[HSEsol+SOC] rhombohedral ordered Hf0.75Ti0.25S2 [R-3m], sheet, thickness of 3 layers: theoretical E_gap = 1.31 eV
[DFT (PBEsol)] tetragonal intermetallic PtAu5Ag4 [P4/mmm]: theoretical E_gap = 0.00 eV
[TASK] cubic AcSCl [F-43m], (110)-oriented surface, thickness t = 22.1 Å (remark: doubtful): theoretical E_gap = 4.82 eV
[hybrid DFT (HSE06)] rhombohedral intermetallic Ti2Mo5 [R-3m], (0001)-oriented surface, thickness t = 19.1 Å: theoretical E_gap = 0.00 eV
[HSE06+D3] Bi2In2GaSbSe9 [Cm] (remark: doubtful: the cells may differ in a second way, such as a distortion that only some of them made, so their differences needn't come from the stated change): theoretical E_gap = 0.93 eV
[TASK] orthorhombic Cd2HgSSe2 [Cmc2_1], (010)-oriented surface, thickness t = 7.4 Å: theoretical E_gap = 2.11 eV
[optB86b-vdW] PdAuAl4, (101) film, about 14 Å thick ({111} on the underlying cubic axes), with Sn for the outermost Al: theoretical E_gap = 0.00 eV
[DFT (r2SCAN)] orthorhombic BaZnO2 (barium zinc oxide) [Pna2_1], (110)-oriented surface, thickness t = 9.6 Å: theoretical E_gap = 1.87 eV
[hybrid DFT (HSE06)] cubic intermetallic Pd4Al [P2_13], (001)-oriented surface, thickness t = 13.2 Å: theoretical E_gap = 0.00 eV
[hybrid DFT (HSE06)] trigonal BaLaNi2As2 (barium lanthanum nickel arsenide) [P-3m1], (11-20)-oriented surface, thickness t = 6.2 Å: theoretical E_gap = 0.00 eV
[sX-LDA] tetragonal Na2CdSnS4 (sodium cadmium tin sulfide) [I-4], (100)-oriented surface, thickness t = 12.9 Å: theoretical E_gap = 2.47 eV
[r²SCAN+SOC] monoclinic Sc3TaNb2C6 (scandium tantalum niobium carbide) [C2/m], (010)-oriented surface, thickness t = 4.8 Å: theoretical E_gap = 0.00 eV
[HISS] triclinic H2InPO5 [P-1], (100)-oriented surface, thickness t = 10.4 Å: theoretical E_gap = 4.47 eV
[rev-vdW-DF2] rhombohedral ordered Hf0.25Zr0.75Se2 [R-3m], sheet, thickness of 2 layers: theoretical E_gap = 0.39 eV
[BEEF-vdW] orthorhombic intermetallic Y3Co [Pnma], (001)-oriented surface, thickness t = 6.2 Å: theoretical E_gap = 0.00 eV [experimental value: bulk Y3Co (Pnma): band gap = 0 eV (a metal, no gap)]
[DFT-LDA] trigonal CdZn3S2Te2 [P3m1], (11-20)-oriented surface, thickness t = 8.3 Å: theoretical E_gap = 1.61 eV
[HISS] orthorhombic TaAlB (tantalum aluminum boride) [Cmcm], (001)-oriented surface, thickness t = 7.7 Å: theoretical E_gap = 0.00 eV
[hybrid DFT (HSE06)] trigonal NiBiTe (nickel bismuth telluride) [P3m1], (11-20)-oriented surface, thickness t = 12.0 Å: theoretical E_gap = 0.00 eV
[r²SCAN+rVV10] FeNb2O6 [C2/m]: theoretical E_gap = 0.69 eV [experimental value: FeNb2O6 (columbite, Pbcn): band gap = 2.08 eV (Fe2+ to Nb5+ charge transfer)]
[hybrid DFT (HSE06)] WSnS3Se [Imm2], (110) surface, 10.2 Å film: theoretical E_gap = 0.00 eV
[HSE12] TiCo6Al5 [Cmmm], (010) surface, 6.0 Å film: theoretical E_gap = 0.00 eV
[MS1] triclinic Ga2Al2S2Te3Se [P1]: theoretical E_gap = 2.30 eV
[hybrid DFT (HSE06)] intermetallic RhPt4, (110) film, ~9 Å thick ({210} of the parent cubic lattice), outermost Pt replaced by Pd: theoretical E_gap = 0.00 eV
[DFT (r2SCAN)] intermetallic RuZn3, (100) film, with a thickness of about 7 Å: theoretical E_gap = 0.00 eV